According to r2SCAN+rVV10, the reaction SnCl4(g) → SnCl3* + Cl* (dissociative adsorption) at two top atoms that surface each other across a trough (bare Si and bare Si) on otherwise H-terminated Si(110) (cell cross-section 1.25 nm² parallel to the surface) (remark: this method missed its lab check on barriers; no saddle was found) has an activation barrier (from the start of the path) of 0.00 eV.

According to r2SCAN+rVV10, the reaction [C4H6O]H* + RuO4 → [C4H6O]ORuO2(OH)* at a full inhibitor layer of butanal (bound by butanal → C4H7O* + ½ H2; 3.8 per nm²) on clean (0001) surface of ruthenium (cell footprint 1.57 nm²) (remark: not checked against measurements; its electronic state is in doubt; the adsorbed precursor is ionized, so this holds only at about one per cell) has an activation barrier (from the adsorbed state) of 0.48 eV.

At the r2SCAN+rVV10 level, the reaction O-H* + Ru(dmpd)2 → O-Ru(dmpd)* + Hdmpd (Ru(dmpd)2 = bis(2,4-dimethylpentadienyl)ruthenium) on methylated a-SiO2 (SiOCH model) with 2.8 Si-CH3 and 1.4 OH per nm² (cell footprint 1.45 nm²) (remark: this method missed its lab check on barriers; one patch of a glass that a learned potential made; the saddle may be that of another motion; the slab may have a lower form) shows an activation barrier (from the adsorbed state) of 1.35 eV and a transition-state energy (relative to the separated reactants) of 0.42 eV.

According to rev-vdW-DF2//r2SCAN+rVV10, the reaction HfCp2Cl2 → C10H9Cl2Hf* + H* (by C-H scission, with the H going to the surface's N; HfCp2Cl2 = dichlorobis(cyclopentadienyl)hafnium) on clean TiN (100) facet (cell footprint 1.16 nm²) (remark: r2SCAN+rVV10 missed its lab check on barriers) has an activation barrier (from the adsorbed state) of 0.82 eV and a transition-state energy (relative to the separated reactants) of -0.21 eV.

According to HSE06-D3(BJ)//r2SCAN+rVV10, the reaction CH3(g) + H* → CH4(g) (abstraction by a radical) at a surface Al atom on H-precovered AlN(0001) (θ_H = 0.75 ML, cell area 1.00 nm²) (remark: r2SCAN+rVV10 missed its lab check on barriers) has an activation barrier (from the adsorbed state) of 0.44 eV, a transition-state energy (relative to the separated reactants) of -0.65 eV, a reverse barrier (from the adsorbed products) of 0.99 eV and an overall barrier (largest rise from any state to a later one, desorption included) of 0.63 eV.

According to HSE06-D3(BJ)//r2SCAN+rVV10, the reaction AsH3(g) → AsH2* + H* (dissociative adsorption; AsH2 goes to the Ga atom and H to the P atom) at two bonded surface atoms (bare Ga and bare P) on adsorbate-free GaP(110) (calculated in a cell of 1.25 square nanometers) (remark: r2SCAN+rVV10 missed its lab check on barriers) has an activation barrier (from the adsorbed state) of 1.15 eV, a transition-state energy (relative to the separated reactants) of 0.26 eV and a reverse barrier of 1.44 eV.

According to ωB97M-V//r2SCAN+rVV10, the reaction O-Hf(NMe2)3* + H2O → O-Hf(NMe2)2(OH)* + HNMe2 (co-reactant's ligand exchange; following O-H* + Hf(NMe2)4 → O-Hf(NMe2)3* + HNMe2; the grafted Hf is bonded to two O and one OH of the surface) on monoclinic HfO2(001) ALD starting surface with 7.6 bridging hydroxyls (OH) per nm² (cell cross-section 1.06 nm² parallel to the surface) (remark: r2SCAN+rVV10 missed its lab check on barriers) has an activation barrier (from an intermediate) of 0.20 eV, a transition-state energy (relative to the separated reactants) of -0.93 eV, a reverse barrier (from an intermediate) of 0.46 eV and an overall barrier (largest rise from any state to a later one, desorption included) of 1.08 eV.

According to r2SCAN+rVV10, the ligand transfer Cl* + Zn(C2H5)2 → C2H5* + ZnCl(C2H5), which hands C2H5 to a top Cu atom (originally bonded to 4 Cl) on (001) CuCl2 (simulation cell with a 1.67 nm² cross-section parallel to the surface) (remark: this method missed its lab check on barriers; a barrierless path may exist; a higher saddle may lie on the way; a lower magnetic state may exist; a spin crossing wasn't calculated; its electronic state is in doubt) has an activation barrier (from the adsorbed state) of 0.93 eV.

According to ωB97M-V//r2SCAN+rVV10, the reaction NH2* + OctPO3H2 → C8H18O3P* + NH3 (OctPO3H2 = octylphosphonic acid) on amorphous Si3N4 with 4.3 NH2 and 4.3 NH per nm² (2.33 nm² cell) (remark: r2SCAN+rVV10 missed its lab check on barriers; its edge-sharing tetrahedra may be unusually reactive; one patch of a glass that a learned potential made; the slab has a lower form) has an activation barrier (from the adsorbed state) of 0.52 eV and a transition-state energy (relative to the separated reactants) of -1.29 eV.

At the rev-vdW-DF2//r2SCAN+rVV10 level, the reaction Si-H* + SiH(NMe2)3 → Si-SiH(NMe2)2* + HNMe2 (ligand exchange on a hydrogen-ended surface) on Si0.5Ge0.5(100)-(2×1), with one H on each dimer atom (1.22 nm² cell) (remark: not checked against measurements; one random arrangement of the alloy) shows an activation barrier (from the adsorbed state) of 1.10 eV, a transition-state energy (relative to the separated reactants) of 0.55 eV and a reverse barrier (from the adsorbed products) of 0.28 eV.

According to PBE0-D3(BJ) on r2SCAN+rVV10 geometries, the reaction Si-O + HCl → Si-Cl + H-O of one molecule with one Si-O bond in Si2N2O (amorphous) (at the bond with the most stable TS found) (remark: barely checked against measurements; a learned potential made the glass; probably about 0.2 eV too low, to judge by coupled cluster on molecules; the molecule may have easier ways to react; the attacked bond doesn't fully break) has an activation barrier (from the molecule's lowest state beside the bond) of 0.40 eV.

At the HSE06-D3(BJ)//r2SCAN+rVV10 level, the reaction Sn (adatom) + In (top layer) → Sn (top layer) + In (adatom) (an adatom's exchange into the top layer) on clean (110)-oriented InAs surface (cell cross-section 1.57 nm² parallel to the surface) (remark: not checked against measurements) shows an activation barrier of 0.82 eV and a reverse barrier of 1.32 eV.